Calculated properties

Boltzmann equation in the hybrid HSE06 predicts that orthorhombic SiP2 (silicon diphosphide) (space group Pnma) (temperature: 300) has an orientationally averaged κph at T = 300 K from the BTE with HSE06 force constants of 39.86 W/m-K, a κL along the lowest-κL direction (HSE06, 300 K) of 21.66 W/m-K, a lattice thermal conductivity anisotropy κ_max/κ_min at 300 K (HSE06) of 3.5, a HSE06 average phonon linewidth-to-frequency ratio at 300 K of 0.4 % and a coherence fraction κC/κL at 300 K (HSE06, BTE) of 0.00 %.
G0W0 from r2SCAN gives monoclinic Mn3FeNi6 (space group Cm) (start: r²SCAN) an excited-electron lifetime at 2 eV from one-shot GW of 5.4 fs, a G0W0 electron inelastic mean free path at 2 eV of 1.8 nm, a G0W0 quasiparticle lifetime of holes 2 eV below the Fermi level of 4.0 fs, a G0W0 hole inelastic mean free path at 2 eV of 0.4 nm, a G0W0 electron inelastic mean free path at 5 eV of 0.9 nm and a hot-electron mean free path ratio (majority/minority spin) at 2 eV from one-shot GW of 23.1.
Boltzmann equation in PET-OMat, on a structure that the potential relaxed and DFT didn't predicts that orthorhombic Mg2NiO3 (space group Immm) (temperature: 300, grain: 20) has a mean lattice thermal conductivity κL at 300 K (BTE, machine learning potential) of 24.71 W/m-K, a lattice thermal conductivity along the most conductive direction at 300 K from the Boltzmann transport equation with a machine-learned potential of 26.56 W/m-K, a lattice thermal conductivity along the least conductive direction at 300 K (BTE, machine-learned potential) of 22.58 W/m-K, a max-to-min anisotropy ratio of the phonon thermal conductivity at 300 K from BTE calculations with a machine-learned force field of 1.18, an isotopically pure mean κL at 300 K (MLIP, BTE) of 25.76 W/m-K and an avg. phonon linewidth/frequency (300 K, BTE, ML potential) of 1.22 %.
Ziman's formula (on r2SCAN's electron-phonon coupling, with PBEsol's spin-orbit correction) predicts that orthorhombic RhIr2Sn3 (space group Pmc2_1) (spin-orbit: if heavy) has a relative increase in electron-phonon resistivity with temperature at 300 K in r²SCAN (spin-orbit correction included, if any) of 0.351 % per K.
r²SCAN gives tetragonal Ba2HfO4 (space group I4/mmm) an ε∞ of 4.07, a frequency of the softest optical mode at the Brillouin-zone center of 86 1/cm, a top of the phonon spectrum at Γ with the LO–TO correction applied of 640 1/cm and an average frequency ω_avg of the polar lattice vibrations of 138 1/cm.
HSE06 predicts that trigonal PbSi2Se2 (space group P-3m1) has a calculated bandgap of 1.11 eV.
r2SCAN0 gives cubic strontium fluoride (space group Fm-3m) a ΔHf of -4.32 eV atom⁻¹. In experiments on it, the formation enthalpy is -1217 kJ/mol, or -4.204 eV/atom (298.15 K).
r²SCAN gives tetragonal CoNiBe3 (space group I4mm) a ΔHf of -0.31 eV atom⁻¹.